Simulation summary

an extra Cl atom in amorphous Ta50C25N25, in one cell, at the most stable site, with nearby atoms Ta 2.49, Ta 2.53, Ta 3.08 Å away, without zero-point energy
functional: DFT-r2SCAN
remark: not checked against measurements; a site's energy may be too low, if the glass itself settled; a most stable site has a host atom moved to another place, and a lower one may have been missed; a learned potential made the glass
solution energy E_sol at the lowest-energy site (per atom, referenced to Cl2 gas): -1.17 eV

additional B atom in a-Ti42Si8N50, averaged over supercells, no ZPE correction
functional: DFT-r2SCAN
remark: not checked against measurements; a most stable site has a host atom moved to another place, and a lower one may have been missed; the glass itself settled at a site, which makes this unsure; a cell of the glass isn't fully settled; a learned potential made the glass
E_sol per atom at the most stable site, α-rhombohedral B reference: -0.94 eV

additional H atom in a-Ru80P20, one cell, lowest-energy site, 5 × Ru at 1.87, 1.89, 1.97, 2.04, 2.05 Å, zero-point energy not included
functional: RPBE on rescaled r2SCAN geometries
remark: the same calculation in r2SCAN missed its lab check on diffusion barriers; a learned potential made the glass
solution energy E_sol at the lowest-energy site (per atom, referenced to H2 gas): 0.20 eV